First-principles data

1. AlAs, O(As)–Te(As) center: HSE06 (remark: the host may rearrange around O_As–Te_As(0); shallow levels aren't counted) min. stable charge state 0 e